First-principles data

| Compound | Space group | Functional | Result |
|---|---|---|---|
| tetragonal Nb2TiCN2 | I4/mmm | PET-OMat-S (machine-learned potential) | shear modulus (Hill average) 145.4 GPa; Young's modulus (Hill average) 367.1 GPa; elastic constant C11 500.0 GPa; elastic constant C12 240.1 GPa; elastic constant C13 107.2 GPa; elastic constant C33 440.2 GPa |
| orthorhombic InGaAlP3 | Pmm2 | PET-OMat-S (machine-learned potential) | shear modulus (Hill average) 40.99 GPa; Young's modulus (Hill average) 103.2 GPa; Poisson's ratio (Hill average) 0.259; Vickers hardness (empirical estimate) 6.190 GPa; longitudinal speed of sound in a polycrystal 5.813 km/s; transverse speed of sound in a polycrystal 3.314 km/s |
| rhombohedral Hg5S3SeTe | R3m | PET-OMat-S (machine-learned potential) | shear modulus (Hill average) 13.61 GPa; Young's modulus (Hill average) 36.81 GPa; elastic constant C11 58.57 GPa; elastic constant C12 33.29 GPa; elastic constant C13 29.39 GPa; elastic constant C33 74.52 GPa |
| rhombohedral MgLu2SiO6 | R-3 | GGA-PBEsol | shear modulus (Hill average) 75.27 GPa; Young's modulus (Hill average) 194.3 GPa; elastic constant C11 318.8 GPa; elastic constant C12 125.1 GPa; elastic constant C13 54.37 GPa |
| hexagonal ScTiN | P-6m2 | PET-OMAD-S (machine-learned potential) | shear modulus (Hill average) 66.19 GPa; Young's modulus (Hill average) 167.6 GPa; elastic constant C11 259.8 GPa; elastic constant C12 80.79 GPa; elastic constant C13 42.64 GPa; elastic constant C33 229.6 GPa |
| orthorhombic Cs2P2S5O | Imm2 | MACE-MPA-0+D3(BJ) (machine-learned potential) | shear modulus (Hill average) 5.41 GPa; Young's modulus (Hill average) 14.08 GPa; highest zone-centre vibration of the computed cell 748.5 cm⁻¹; energy of mixing from CsPS3 and CsPO3 in the Immm structure 17.68 meV/atom; Poisson's ratio (Hill average) 0.302; longitudinal speed of sound in a polycrystal 2.584 km/s |
| monoclinic K3Bi3TeS2Se3 | Cm | GGA-PBEsol | shear modulus (Hill average) 20.09 GPa; Young's modulus (Hill average) 50.58 GPa; highest zone-centre vibration of the computed cell 209.5 cm⁻¹; energy of mixing from KBiSSe and KBiTeSe in the R3m structure 15.82 meV/atom; Poisson's ratio (Hill average) 0.259; longitudinal speed of sound in a polycrystal 3.361 km/s |
| orthorhombic BaYAgTe3 | Cmcm | GGA-PBEsol | shear modulus (Hill average) 19.77 GPa; Young's modulus (Hill average) 50.88 GPa; Poisson's ratio (Hill average) 0.287; longitudinal speed of sound in a polycrystal 3.210 km/s; transverse speed of sound in a polycrystal 1.756 km/s |
| monoclinic K2YBiSe3S | Pm | PET-OMat-S (machine-learned potential) | shear modulus (Hill average) 21.91 GPa; Young's modulus (Hill average) 54.36 GPa; highest zone-centre vibration of the computed cell 222.2 cm⁻¹; energy of mixing from K2YBiS4 and K2YBiSe4 in the P2/m structure 1.07 meV/atom; Poisson's ratio (Hill average) 0.240; longitudinal speed of sound in a polycrystal 3.768 km/s |
| monoclinic Cd3Hg3Se2Te3S | Cm | Stillinger-Weber (force field) | shear modulus (Hill average) 20.72 GPa; Young's modulus (Hill average) 54.35 GPa; highest zone-centre vibration of the computed cell 336.7 cm⁻¹; energy of mixing from Cd3Hg3Se2Te4 and Cd3Hg3Se2S4 in the Cm structure 10.29 meV/atom; Poisson's ratio (Hill average) 0.312; longitudinal speed of sound in a polycrystal 3.303 km/s |
| Co3PtNi2 | P3m1 | EAM (force field) | shear modulus (Hill average) 61.60 GPa; Young's modulus (Hill average) 165.6 GPa; elastic constant C11 274.9 GPa; elastic constant C12 134.8 GPa; elastic constant C13 116.0 GPa; elastic constant C33 305.9 GPa |
| Nb5Ta2 | R-3m | PET-OMAD-S (machine-learned potential) | shear modulus (Hill average) 20.39 GPa; Young's modulus (Hill average) 58.60 GPa; elastic constant C11 180.1 GPa; elastic constant C12 140.6 GPa; elastic constant C13 142.2 GPa; elastic constant C33 177.3 GPa |